Simulation summary

orthorhombic Ta9Si4B (No. 69); r²SCAN; ρ_calc: 13.49 g/cm³; E_coh: 7.53 eV per atom; density of states at the Fermi level: 0.313 per eV per atom
cubic AuMn3N (No. 221); r²SCAN; ρ_calc: 9.63 g/cm³; energy above the convex hull of competing phases: -39 meV/atom; E_coh: 4.08 eV per atom; density of states at the Fermi level: 0.27 per eV per atom
AgP2 (P21/c); GGA-PBE; ρ_calc: 4.87 g/cm³; energy above the convex hull of competing phases: 12 meV/atom; E_coh: 3.20 eV per atom; vs experiment: density 5.01 g/cm³
monoclinic TeBr2 (No. 14); rev-vdW-DF2; ρ_calc: 4.87 g/cm³; energy above the convex hull of competing phases: 78 meV/atom; vs experiment: TeBr2 (phase not stated): density 5.24 g/cm³
tetragonal AlInSiSe4 (No. 82); r²SCAN; ρ_calc: 4.08 g/cm³; energy above the convex hull of competing phases: 113 meV/atom; E_coh: 3.59 eV per atom
triclinic AuPbO2 (No. 2); r²SCAN; ρ_calc: 10.45 g/cm³; E_coh: 3.70 eV per atom
rhombohedral AlPt2Er (No. 166); GGA-PBE; ρ_calc: 13.53 g/cm³; density of states at the Fermi level: 0.31 per eV per atom
monoclinic Ni2Se3S (No. 4); r2SCAN+rVV10; ρ_calc: 5.99 g/cm³; energy above the convex hull of competing phases: 99 meV/atom; E_coh: 3.78 eV per atom
rhombohedral CdK4P2 (No. 166); r²SCAN; ρ_calc: 2.17 g/cm³; energy above the convex hull of competing phases: -67 meV/atom; E_coh: 2.08 eV per atom
tetragonal CuCs2F4 (No. 139); r²SCAN; ρ_calc: 5.08 g/cm³; energy above the convex hull of competing phases: 29 meV/atom; E_coh: 3.77 eV per atom
Li2Pd3O7 (P-1); r²SCAN; ρ_calc: 5.55 g/cm³; E_coh: 3.86 eV per atom
monoclinic ZrHfS6 (No. 6); r2SCAN+D3; ρ_calc: 4.66 g/cm³; energy above the convex hull of competing phases: 0 meV/atom